Calculated properties

bare Cu(111) versus methylated amorphous SiO2 (a model of SiOCH), with 2.8 Si-CH3 and 1.4 OH per nm², initial uptake of TaCl5 after the inhibitor aniline (100 Pa; a full layer wherever it stays), precursor at 10 Pa | transition-state theory on rev-vdW-DF2//r2SCAN+rVV10 (no better than guessing on published processes) (remark: this method missed its lab check on sticking probabilities; first steps on ideal surfaces, not a film's selectivity; one patch of a glass that a learned potential made; the limits are for a further step that takes 1 s or no time; the slab may have a lower form; this approach missed its lab check on selectivity; uptake on SiOCH is rough) | lower limit of log10 of the uptake rate on Cu(111) over that on SiOCH (250 °C) -2.8 | lower limit of log10 of the uptake rate on Cu(111) over that on SiOCH (400 °C) -4.8 | lower limit of log10 of the uptake rate on Cu(111) over that on SiOCH (550 °C) -6.1 | upper limit of log10 of the uptake rate on Cu(111) over that on SiOCH (250 °C) 2.3 | upper limit of log10 of the uptake rate on Cu(111) over that on SiOCH (400 °C) 2.7 | upper limit of log10 of the uptake rate on Cu(111) over that on SiOCH (550 °C) 2.8
amorphous indium gallium zinc oxide with an atomic ratio of In:Ga:Zn = 2:1:1, In atom (neighbours O at 2.07, 2.15, 2.18, 2.19 and 2.27 Å; nearest metal In at 3.15 Å; 2.11 Å from the defect) at an O vacancy (charge +1; the missing O was bonded to 2 In and 1 Ga; nearest metals In at 2.0 Å, In at 2.1 Å, Ga at 2.8 Å, Zn at 3.7 Å and Ga at 3.8 Å) | r2SCAN (remark: not checked against measurements; a learned potential made the glass; this method's Ga and In couplings were 30 to 70% too small in two measured radicals; the isotropic part lacks core polarization; this form is never the stable one in HSE06) | isotropic ¹¹⁵In hyperfine coupling 529 MHz | principal ¹¹⁵In hyperfine value (smallest in size) 505 MHz | principal ¹¹⁵In hyperfine value (middle in size) 506 MHz | principal ¹¹⁵In hyperfine value (largest in size) 577 MHz
amorphous InGaZnO4, Ga atom (bonded to 4 O; 3.37 Å from the defect) (the higher in shift of 2 such) at interstitial H (charge -1; as a hydroxyl; nearest metals Ga at 2.5 Å, Ga at 2.5 Å, Zn at 2.6 Å, Zn at 3.0 Å and In at 3.3 Å) | r2SCAN (remark: not checked against measurements; a learned potential made the glass; it may ionize in a larger cell; metals trap two of the electrons, and in HSE06 such forms are almost never as stable as charge +1; includes a lasting rearrangement of the glass; without the cell's charged background, about 0.2 eV higher per unit of positive charge; with the core hole its sign may differ) | initial-state Ga 1s binding-energy shift (relative to its element's mean in the defect-free film) -0.03 eV | initial-state Ga 1s binding-energy shift (relative to the same atom without the defect) -0.19 eV
H/Si(001)-(2×1) (fully covered apart from the reacting sites), band of the wag of BH2 bonded to two Si (one mode per cell) at the reacting site after the step B2H6(g) → BH3* + BH3(g) (at the two atoms of one dimer (bare Si and bare Si)), computational cell 2.4 nm² in area | PBEsol (remark: not checked against measurements; the product may have lower forms; rough, from few k-points) | infrared intensity (per cell, summed over both in-plane directions) 29 km/mol
SiH3CH2CHCH2 adsorbed on Ni-terminated δ-Ni2Si(100) (axes b < a < c) | rev-vdW-DF2 (remark: this method missed its lab check on binding energies) | harmonic free energy of adsorption at 10 Pa (200 °C) -1.33 eV | harmonic free energy of adsorption at 10 Pa (300 °C) -1.02 eV | harmonic free energy of adsorption at 10 Pa (400 °C) -0.72 eV
vacuum-separated ZrO2 (010) slab containing 6 cation planes and constructed from the non-centrosymmetric orthorhombic structure (space group Pca2_1), polar axis along c, 2 H2O adsorbed on each surface per 27 Å² cell | r2SCAN+rVV10 (remark: not checked against measurements) | surface stress along the cell's 5.08 Å edge (positive if tensile) -0.90 N/m | surface stress perpendicular to the cell's 5.08 Å edge (positive if tensile) -1.45 N/m | magnitude of the shear surface stress along the cell's 5.08 Å edge 0.00 N/m
inward carbon diffusion at PtSi(011) (Si-terminated), axes b < a < c, 1.3 C atoms/nm², from its most stable site on the surface to that up to 2.37 Å deep | r2SCAN+rVV10 + harmonic transition-state theory on rescaled rev-vdW-DF2 geometries and vibrations (remark: not checked against measurements; the saddle leads to a state with a displaced host atom) | log10 of the rate constant in s⁻¹ (200 °C) -2.5 | log10 of the rate constant in s⁻¹ (300 °C) 0.2 | log10 of the rate constant in s⁻¹ (400 °C) 2.1
an O vacancy with added H and F near the interface of amorphous HfO2 on amorphous InGaZn4O7, 0.2 Å into the amorphous HfO2 from interface 1 | r2SCAN (remark: one site in one model; the defect moves or rebonds away from this site; a lower structure may be missing; includes a wider rearrangement of the stack; not checked against measurements) | binding energy (positive if bound) relative to a free H atom and a free F atom (charge +2 before and after) 7.33 eV | binding energy (positive if bound) relative to a free H atom and a free F atom (Fermi level at the VBM of amorphous InGaZn4O7) 7.33 eV | binding energy (positive if bound) relative to a free H atom and a free F atom (Fermi level at mid-gap of amorphous InGaZn4O7) 7.33 eV | binding energy (positive if bound) relative to a free H atom and a free F atom (Fermi level at the CBM of amorphous InGaZn4O7) 7.33 eV
amorphous In2O3, O atom (bonded to 4 In; to 3 In without the defect; 3.56 Å from the defect) at interstitial H (charge -1; as a hydroxyl; nearest metals In at 2.7 Å, In at 2.9 Å, In at 2.9 Å, In at 3.0 Å and In at 3.2 Å) | HSE06 on r2SCAN geometries (remark: such values missed their lab check; a learned potential made the glass; the structure isn't a minimum in HSE06; it may ionize in a larger cell; metals trap two of the electrons, and in HSE06 such forms are almost never as stable as charge +1; includes a lasting rearrangement of the glass) | quadrupole coupling C_Q of ¹⁷O -2.22 MHz
a-SiO2 slab with 4.1 surface OH per nm², reaction O-H* + SiH3(nBu) → O-SiH2(nBu)* + H2 (SiH3(nBu) = butylsilane), 1.45 nm² of surface per supercell | optB88-vdW//r2SCAN+rVV10 (remark: r2SCAN+rVV10 missed its lab check on barriers; one patch of a glass that a learned potential made; the slab has a lower form) | activation barrier (from the adsorbed state) 1.53 eV | transition-state energy (relative to the separated reactants) 0.59 eV
Ce-doped polar orthorhombic (Pca2_1) ZrO2 with Ce on 6.25% of cation sites, the dopants filling adjacent cation planes normal to the polar phase's c axis in turn, Zr30Ce2O64 cell at its equilibrium lattice parameters | r2SCAN | mean static permittivity (at fixed strain) 27.5 | static permittivity along the long axis a (at fixed strain) 22.9 | static permittivity along b (at fixed strain) 29.1 | static permittivity along the polar axis c (at fixed strain) 30.4
bare W(110) versus amorphous Si3N4 with 4.3 NH2 and 4.3 NH per nm², initial uptake of MoCl5 after the inhibitor 3-hexyne (100 Pa; a layer with a one-molecule gap in each cell wherever it stays), precursor at 10 Pa | transition-state theory on rev-vdW-DF2//r2SCAN+rVV10 (no better than guessing on published processes) (remark: this method missed its lab check on sticking probabilities; first steps on ideal surfaces, not a film's selectivity; one patch of a glass that a learned potential made; the slab has a lower form; this approach missed its lab check on selectivity; uptake on Si3N4 may be too high; uptake on W(110) may be too high) | log10 of the uptake rate on W(110) over that on Si3N4 (250 °C) 0.0 | log10 of the uptake rate on W(110) over that on Si3N4 (400 °C) 0.5
amorphous indium gallium zinc oxide with an atomic ratio of In:Ga:Zn = 5:1:3, O vacancy (charge +1; the missing O was bonded to 4 In; nearest metals In at 2.0 Å, In at 2.3 Å, In at 2.4 Å, In at 2.6 Å and In at 3.7 Å) | LAK on r2SCAN geometries (remark: not checked against measurements; a learned potential made the glass; it may ionize in a larger cell; this form is never the stable one in HSE06) | standard deviation of the whole ESR pattern from In, Ga and H hyperfine splittings 369.2 mT | standard deviation of the whole ESR pattern from In, Ga and H hyperfine splittings (without the nucleus that adds most) 17.8 mT | participation ratio of the spin (as a share of a cell of about 170 atoms) 0.040
vacuum-separated HfO2 (101) slab containing 10 cation planes and constructed from the non-centrosymmetric orthorhombic structure (space group Pca2_1), polar axis ∥ c, adsorbate-free | r2SCAN+rVV10 (remark: not checked against measurements; it may have no barrier to the lower form; only metastable) | effective coordination number in cation layer 1 (counted from the polarization's positive face) 4.6 | effective coordination number in cation layer 2 (counted from the polarization's positive face) 6.6 | effective coordination number in cation layer 3 (counted from the polarization's positive face) 6.7 | effective coordination number in cation layer 4 (counted from the polarization's positive face) 6.7 | effective coordination number in cation layer 5 (counted from the polarization's positive face) 6.6 | effective coordination number in cation layer 6 (counted from the polarization's positive face) 6.5
Hf(OMe)4 adsorbed on bare β-Mo2N(001), intact molecule, surface coverage 0.69 nm^-2 | r2SCAN+rVV10 (remark: the surface is metastable, as it has a lower form) | shortest bond from adsorbate O to surface Mo 2.17 Å | largest change in Hf-O bond length on adsorption 0.160 Å | largest change in C-O bond length on adsorption 0.024 Å
amorphous indium gallium zinc oxide with an atomic ratio of In:Ga:Zn = 1:3:2, Ga atom (bonded to 4 O at 1.83 to 1.93 Å), defect-free, melt-quenched sample 2 | r2SCAN (remark: such values missed their lab check; a learned potential made the glass) | quadrupole coupling C_Q of ⁷¹Ga 17.2 MHz | field-gradient asymmetry η 0.34
homogeneous gas reaction NbF5 + SiCl3 → NbF4 + SiCl3F (abstraction route) | transition-state theory with Eckart tunneling on ωB97M-V//ωB97X-D3(BJ) (remark: not checked against measurements) | log10 of the reaction probability per collision (100 °C, high-pressure limit) -6.7 | log10 of the reaction probability per collision (200 °C, high-pressure limit) -6.5 | log10 of the reaction probability per collision (300 °C, high-pressure limit) -6.4 | log10 of the reaction probability per collision (400 °C, high-pressure limit) -6.2
an O vacancy near the interface of amorphous Al2O3 on amorphous InGaZnO4, 2.0 Å into the amorphous Al2O3 from interface 2, at a site bonded to 2 Al | r2SCAN (remark: one site in one model; shallow levels aren't counted; a lower structure may be missing) | stable charge across the gap of amorphous InGaZnO4 2 e
silicon–bismuth neutral-atom pair in isolation, lowest-lying state found, measured from the free-atom dissociation limit | scalar-relativistic MP2 (remark: not checked against measurements; lacks spin-orbit coupling, which matters here) | interaction energy (1.6 Å apart) 10.67 eV | interaction energy (1.8 Å apart) 2.609 eV | interaction energy (2 Å apart) -0.962 eV | interaction energy (2.2 Å apart) -2.287 eV
Si-terminated ZrSi2(021) surface with an adsorbed layer of atomic bromine (lattice constants c < a < b), slab area 0.92 × 10⁻¹⁴ cm² per cell | r2SCAN+rVV10//rev-vdW-DF2 (remark: not checked against measurements) | mean formation energy per adsorbate (7.6 per nm², against Br2(g)) -1.88 eV | mean formation energy per adsorbate (8.7 per nm², against Br2(g)) -1.77 eV | mean formation energy per adsorbate (9.8 per nm², against Br2(g)) -1.71 eV
aqueous-phase reaction in which peroxyacetic acid oxidizes the Si–H bond of the silicon model cluster Si(SiH3)3–H, 3 additional explicit water molecules, 1 M etchant, single-step oxidation | ωB97M-V/C-PCM//B3LYP-D4 (remark: this method missed its lab check; probably too high, as this functional overestimates saddles with a long O-O bond) | Gibbs energy of the transition state relative to the separated reactants (Si-O forms, H-O forms, Si-H breaks, O-O breaks and 2 H transfers, 25 °C) 149.4 kJ/mol
Zn/Zr co-substituted AlN in the layered hexagonal phase, kept flat, with cation-site fractions of 16.7% and 16.7%, respectively, no applied stress, one SQS realization with cell contents Al32Zn8Zr8N48 | r2SCAN+rVV10 (remark: not checked against measurements) | energy relative to the wurtzite phase 167.9 meV per formula unit
Si (Fd-3m) with Tl on 1.56% of the Si sites (7.7×10²⁰ cm⁻³), periodic array of neutral dopants, at the undoped r2SCAN lattice, no spin-orbit coupling | TASK on r2SCAN geometries (remark: not checked against measurements) | Fermi level below the valence band edge 0.257 eV | Fermi level below the conduction band edge 1.082 eV
a free-standing (001) film of 6 cation layers cut from β (C2/m) Ga2O3, indexed on a 12.2 × 3.0 × 5.8 Å cell, 2×1 cell, with 1 × (3 O replaced by 2 N) on each face per 37 Å² cell | r2SCAN+rVV10 (remark: not checked against measurements; the k-mesh can miss a band edge) | ionisation energy (mean of both faces) 7.15 eV | electron affinity (mean of both faces) 5.19 eV | calculated band gap (counting any surface states) 1.96 eV
gas-phase electron-impact dissociative ionization Cr(PF3) + e⁻ → PF3⁺ + Cr + 2e⁻ | r2SCAN-D4//ωB97X-D3(BJ) (remark: not checked against measurements) | thermochemical threshold energy at 0 K 11.23 eV
amorphous indium gallium zinc oxide with an atomic ratio of In:Ga:Zn = 3:1:2, H atom (of a hydroxyl; nearest O at 0.972 and 2.23 Å; its O has In at 2.17 Å (which has 5 O), In at 2.29 Å (5 O), In at 2.38 Å (5 O)) at an O vacancy holding two H (charge +2; as one H on metal and a hydroxyl; the missing O was bonded to 4 In; nearest metals In at 2.0 Å, In at 2.2 Å, In at 2.3 Å, In at 2.5 Å and Ga at 3.5 Å) | HSE06 on r2SCAN geometries (remark: such values missed their lab check, which had only other elements; a learned potential made the glass; includes a lasting rearrangement of the glass) | quadrupole coupling C_Q of ²H 0.282 MHz | field-gradient asymmetry η 0.04
the gas-phase dissociation GaCl(NMe2) → Ga(NMe2) + Cl | CCSD(T)//ωB97X-D3(BJ) (remark: not checked against measurements) | bond dissociation energy at 0 K 2.43 eV
an O vacancy near the interface of amorphous SiO2 on monolayer MoS2, 2.7 Å into the amorphous SiO2 from interface 1, at a site bonded to 2 Si | HSE06+D3(BJ) (remark: one site in one model; not converged with the cell's size; this method missed its lab check) | effective correlation energy U (charge +1) -0.78 eV
Co (Fm-3m), free-standing 0.59 nm diameter [100] nanowire, 9 atoms per repeat | PBEsol (remark: not checked against measurements) | excess energy over the bulk crystal (0 K) 1.444 eV/atom | excess energy per nominal surface area (0 K) 3.27 J/m²
the gas-phase dissociative ionization e⁻ + AlHBr2 → AlBr2⁺ + H + 2 e⁻ | r2SCAN-D4//ωB97X-D3(BJ) (remark: not checked against measurements) | thermochemical threshold energy at 0 K 10.99 eV
a-Al2O3 slab with 7.2 surface OH per nm², reaction OH* + tBuCOOH → O2CtBu* + H2O (tBuCOOH = pivalic acid), 1.11 nm² of surface per supercell | HSE06-D3(BJ)//r2SCAN+rVV10 (remark: r2SCAN+rVV10 missed its lab check on barriers; includes a surface proton's move; one patch of a glass that a learned potential made; the slab has a lower form) | activation barrier (from the adsorbed state) 0.37 eV
electron-impact cracking of PO2I gas to POI⁺ + O + 2e⁻ | CCSD(T)//ωB97X-D3(BJ) (remark: not checked against measurements) | thermochemical threshold energy at 0 K 14.63 eV